Simulation summary

compound  system  method  remark  Moss–Burstein shift from rigid-band filling of the pure host to the same electron concentration [eV]  electron effective mass from the plasma frequency (undoped host, rigid bands, same n) [m_e]  ħω_p (unscreened, undoped host in the RBA, equal electron density) [eV]
wurtzite CdSe (P63mc) with I on 6.25% of the Se sites (1.1×10²¹ cm⁻³)  periodic array of neutral dopants, at the undoped r2SCAN+rVV10 lattice, no spin-orbit coupling  r2SCAN  the same calculation in HSE06 missed its lab check  1.556  0.470  1.80